CsSnClI2 (Pmmm), under uniaxial strain of -1.5% in the [010] direction / GW (G0W0 from PBE) / calculated band gap: 2.6 eV
BaSrTi2O6 (P4/mmm), -0.75% biaxial strain in the (100) plane / PET-OMat-S (machine-learned potential) / volume: 13 Å³ per atom